DFT results

Compound, Symmetry, System, Functional, Remark, "E_seg at the site nearest the fault plane, negative for binding [eV]", "ΔE_seg (most favorable site near the fault, negative = segregation favored) [eV]"
cubic Si, "Fd-3m, #227", "Si-site Tl at the (111) ESF, charge state -1", HSE06 on r2SCAN geometries (VASP), not checked against measurements, -0.020, -0.084